Relaxed structures from a DFT study of the gas-phase reaction HfCp2Cl2 + Si(NH2)4 → Hf(NH2)Cp2Cl + SiCl(NH2)3; second reactant: a molecular model of an amino group, surface modeled: silicon nitride

They can include metastable forms and fragments. Learned potentials proposed many of the starting structures.

A free molecule (10 C, 1 Cl, 12 H, 1 Hf and 1 N atoms, singlet), relaxed in ωB97X-D3(BJ):
25
pbc="F F F"
Hf 0.185 0.403 -0.256
C -1.705 1.316 1.153
H -1.453 1.969 1.987
C -1.776 -0.098 1.21
H -1.62 -0.709 2.099
C -2.127 -0.567 -0.087
H -2.275 -1.608 -0.373
C -2.234 0.55 -0.942
H -2.445 0.527 -2.01
C -1.963 1.718 -0.176
H -1.936 2.737 -0.561
C 0.667 -1.934 -1.006
H -0.069 -2.442 -1.63
C 0.715 -1.945 0.418
H 0.024 -2.466 1.079
C 1.823 -1.167 0.823
H 2.116 -0.962 1.851
C 2.461 -0.671 -0.347
H 3.335 -0.022 -0.38
C 1.759 -1.166 -1.471
H 1.985 -0.943 -2.512
Cl 0.443 1.52 -2.408
N 1.164 1.711 0.984
H 0.776 2.562 1.363
H 2.152 1.688 1.19
